Task: estimate the SG4 result for a neutral Pd-on-Rh antisite in LaRhPd2Al4 in R-3m (32-atom cell).
Answer: DOS near EF (about ±0.4 eV) 0.500 states/eV per atom

Task: estimate the PBEsol result for trigonal MoRuIrO6 in P3m1.
Answer: DOS near EF (about ±0.4 eV) 0.339 states/eV per atom, DOS spin polarization near EF -14.91 % and largest local spin magnetic moment μ_spin 1.245 Bohr magnetons

Task: estimate the HSE06 result for a gallium substitutional on boron (GaB) in tetragonal ThRh2B2C in I4/mmm (1 in 10).
Answer: DOS near EF (about ±0.4 eV) 0.154 states/eV per atom

Q: What does r2SCAN give for monoclinic Mo3ReS7Te in Pm?
A: The DOS near EF (about ±0.4 eV) is 0.242 states/eV per atom, the DOS spin polarization near EF is 11.10 % and the largest local spin magnetic moment μ_spin is 0.301 Bohr magnetons.

Task: estimate the r2SCAN result for an oxygen substitutional on boron (OB) in hexagonal YFeCo3B in P6/mmm (1 in 6).
Answer: DOS near EF (about ±0.4 eV) 0.676 states/eV per atom, DOS spin polarization near EF -45.02 %, net spin magnetisation per cell 33.58 Bohr magnetons and largest local spin magnetic moment μ_spin 2.924 Bohr magnetons

Task: estimate the r2SCAN+D3(BJ)-ATM+SOC result for Au substituting for Cu in ZrRhCuSi2 in I-4m2 (1 in 5).
Answer: DOS near EF (about ±0.4 eV) 0.444 states/eV per atom

Task: estimate the r2SCAN+SOC result for a fluorine substitutional on boron (FB) in tetragonal ditungsten boride in I4/mcm (1 in 8).
Answer: DOS near EF (about ±0.4 eV) 0.557 states/eV per atom

Task: estimate the HSE06 result for Br substituting for B in YB6 in Pm-3m (1 in 24).
Answer: DOS near EF (about ±0.4 eV) 0.055 states/eV per atom

Task: estimate the AM05 result for a palladium substitutional on gold (PdAu) in tetragonal Zr2AuAl2 in P4/mbm (1 in 8).
Answer: DOS near EF (about ±0.4 eV) 0.453 states/eV per atom

Task: estimate the r2SCAN result for neutral tantalum on the niobium site (TaNb) in triclinic Ta8Nb2C5 in P-1 (30-atom cell).
Answer: DOS near EF (about ±0.4 eV) 0.265 states/eV per atom

Q: What does LAK give for a neutral C interstitial in NiGe2 in Fm-3m (24-atom cell)?
A: The DOS near EF (about ±0.4 eV) is 0.367 states/eV per atom.

Q: What does HSE06 give for SrPt2ZnIn in I-4m2?
A: The DOS near EF (about ±0.4 eV) is 0.356 states/eV per atom.

Q: What does PBEsol give for a lanthanum substitutional on calcium (LaCa) (18-fold site) in triclinic Ca3Pt4Zn7 in P-1 (1 in 6)?
A: The DOS near EF (about ±0.4 eV) is 0.399 states/eV per atom.

Task: estimate the optB88-vdW result for tetragonal Ba5Sr4 in I4/mmm.
Answer: DOS near EF (about ±0.4 eV) 1.430 states/eV per atom

Task: estimate the TM result for neutral titanium on the zinc site (TiZn) in tetragonal MgTiZn2 in P4/mmm (32-atom cell).
Answer: DOS near EF (about ±0.4 eV) 0.671 states/eV per atom

Task: estimate the N12 result for orthorhombic Mg2InBi in Pmmn (remark: doubtful).
Answer: DOS near EF (about ±0.4 eV) 0.446 states/eV per atom